Calculated properties

crystal; symmetry; case; method; remark; result
NiAu6Cu5; Immm; (001) surface, 11.9 Å film; HSE06 hybrid DFT; -; electronic density of states near the Fermi level (within about 0.2 eV) 0.266 states/eV per atom
Mg2ZrTi; P4mm; (110) surface, 10.5 Å film; r2SCAN meta-GGA; -; electronic density of states near the Fermi level (within about 0.2 eV) 1.110 states/eV per atom
CaCu4P2(001) slab; P4_2/mnm; 7.5-Å-thick slab; SOGGA; -; electronic density of states near the Fermi level (within about 0.2 eV) 0.425 states/eV per atom
IrRh2Al3; P4/mmm; (101) surface, 11.3 Å film; OFR2; -; electronic density of states near the Fermi level (within about 0.2 eV) 0.301 states/eV per atom
Mg6InBi5; P-1; (010) surface, 13.1 Å film; HSE06 hybrid DFT; -; electronic density of states near the Fermi level (within about 0.2 eV) 0.176 states/eV per atom
Sc4PtCu2Ga(10-10) slab; R-3m; 6.6-Å-thick slab; rev-vdW-DF2; -; electronic density of states near the Fermi level (within about 0.2 eV) 0.763 states/eV per atom
ZnIr2Sn2(10-11) slab; P-3m1; 12.4-Å-thick slab; DFT-LDA; -; electronic density of states near the Fermi level (within about 0.2 eV) 0.442 states/eV per atom
Hf2S3(010) slab; C2/m; 15.9-Å-thick slab; WC; -; electronic density of states near the Fermi level (within about 0.2 eV) 0.384 states/eV per atom
ZrTaC2; -; slab cut parallel to the (010) plane, ca. 9 Å thick; r2SCAN meta-GGA; -; electronic density of states near the Fermi level (within about 0.2 eV) 0.187 states/eV per atom
BaSrMgPd; R3m; -; r2SCAN+SOC; -; electronic density of states near the Fermi level (within about 0.2 eV) 0.676 states/eV per atom
PdNi2Sn4(110) slab; C2/m; 11.6-Å-thick slab; r2SCAN meta-GGA; -; electronic density of states near the Fermi level (within about 0.2 eV) 0.546 states/eV per atom
PrPd2Si2; I4/mmm; -; PBEsol+SOC; not the ground state; "electronic density of states near the Fermi level (within about 0.2 eV) 2.571 states/eV per atom; maximum atom-resolved spin moment 1.789 Bohr magnetons; max. abs. orbital moment on a single atom 2.151 Bohr magnetons"
Y6FeSn2(10-10) slab; P-62m; 13.9-Å-thick slab; vdW-DF2; -; "electronic density of states near the Fermi level (within about 0.2 eV) 1.004 states/eV per atom; spin polarisation near the Fermi level -0.81 %; maximum atom-resolved spin moment 1.407 Bohr magnetons"
PtInF6; C2/m; isolated sheet, 2 layers thick; MVS; doubtful: the average over energy may be far from the value at the Fermi level itself, and can even change the other way; electronic density of states near the Fermi level (within about 0.2 eV) 0.644 states/eV per atom
CaZrP(100) slab; P4/nmm; 18.5-Å-thick slab; r2SCAN+SOC; -; electronic density of states near the Fermi level (within about 0.2 eV) 0.492 states/eV per atom
IrCu8(100) slab; I4/mmm; 7.6-Å-thick slab; vdW-DF2; -; electronic density of states near the Fermi level (within about 0.2 eV) 0.469 states/eV per atom
Ni2CuSb; Fm-3m; (110) surface, 8.3 Å film; HSE12s+SOC; -; electronic density of states near the Fermi level (within about 0.2 eV) 0.467 states/eV per atom
LaPd4In2(101) slab; I4/mmm; 8.7-Å-thick slab; optB88-vdW; -; electronic density of states near the Fermi level (within about 0.2 eV) 0.485 states/eV per atom
PtSbTe(001) slab; P2_13; 6.5-Å-thick slab; rMS-RPBEl; doubtful: the cells may differ in a second way, such as a distortion that only some of them made, so their differences needn't come from the stated change; electronic density of states near the Fermi level (within about 0.2 eV) 0.833 states/eV per atom
hcp Al; P63/mmc; (10-11) surface, 6.5 Å film; HSEsol; -; electronic density of states near the Fermi level (within about 0.2 eV) 0.341 states/eV per atom
Cu8GaAl2(100) slab; P-1; 10.6-Å-thick slab; HSE06 hybrid DFT; -; electronic density of states near the Fermi level (within about 0.2 eV) 0.265 states/eV per atom
Co2Ge (dicobalt germanide); Pnma; (100) facet, 9.9-Å-thick slab; HISS; -; "electronic density of states near the Fermi level (within about 0.2 eV) 0.154 states/eV per atom; spin polarisation near the Fermi level 49.42 %; maximum atom-resolved spin moment 1.907 Bohr magnetons"
Ba2Bi; I4/mmm; (100) surface, 7.8 Å film; DFT-LDA; -; electronic density of states near the Fermi level (within about 0.2 eV) 0.684 states/eV per atom
V7Sn; I4/mmm; (100) surface, 8.5 Å film; DFT (PBEsol); -; electronic density of states near the Fermi level (within about 0.2 eV) 1.438 states/eV per atom